Simulation summary

Calculations on Zn4CdHgS6 in Pm with WC (remark: doubtful: it includes the strain energy of another functional's geometry) yield an alloy formation enthalpy from the Pm parent compounds Cd5HgS6 and Zn5HgS6 of 6.937 meV/atom.